Computed values

ordered Hf₀.₅Zr₀.₅O₂ [P4̄m2] | GLLB-SC | conduction-band effective mass: 1.14 m0
Mo-Ir-Cu compound Mo₂IrCu [Pmm2] | PBEsol | cell volume per atom: 14 Å^3/atom
Sb₂S₂Te [I4/mmm] | PBE (remark: doubtful) | D(E) averaged from about 0.2 eV below to about 0.2 eV above E_F: 0.145 states/eV per atom
gallium aluminum arsenide GaAl₂As₃ [P3m1], +2% (112̄0) biaxial strain, out-of-plane dimension fixed | HSE06@PBE | calculated band gap: 1.5 eV
La [Im3̄m] | LDA | D(E) averaged from about 0.2 eV below to about 0.2 eV above E_F: 2.575 states/eV per atom | average band velocity magnitude at E_F: 3.419 10⁵ m/s | energy with respect to the hexagonal close-packed structure: 81.41 meV atom⁻¹
Zn4S3Se [P3m1], at 4.5 GPa | PBEsol | relative volume variation: -5.206 %
In₂GeSiO₇ [Cm], +2.4% (010) biaxial strain | PBE0@PBE | calculated band gap: 4.5 eV
SbVSe₄ [P6̄m2], -1% (0001) biaxial strain | PBE+D3(BJ) | unit cell dimension a: 3.434 angstrom | c lattice constant: 12.92 angstrom | density: 6.149 g cm⁻³ | average nearest-neighbour interatomic distance: 2.645 angstrom | shortest Se–neighbor distance in the first coordination shell: 2.522 angstrom | longest Se–neighbour distance in the first coordination sphere: 2.768 angstrom